Computed values

* orthorhombic ZrHfLaCsO₆ (Amm2), superlattice, 2/2 stacking: PBE mean distance from Hf to its 6 nearest neighbours 2.115 Å
* monoclinic Sn₂ZrHfO₈ (P2₁), superlattice, 2/2 stacking: r²SCAN mean distance from Hf to its 6 nearest neighbours 2.081 Å, mean distance from Zr to its 6 nearest neighbours 2.105 Å
* orthorhombic V₂MoHfO₈ (C222), superlattice, 1/1 stacking: PBEsol mean distance from Hf to its 6 nearest neighbours 2.051 Å